crystal, space group, method, antiferromagnetic transition temperature [K], magnetic transition temperature (MFA) [K], Weiss temperature [K], bandwidth of the spin-wave dispersion [meV], maximum magnon propagation speed [km s⁻¹], slowest magnon speed [km s⁻¹]
monoclinic Co3O2F4, "P21/c, #14", r2SCAN+U, 371, 698, -731, 102, 27, 14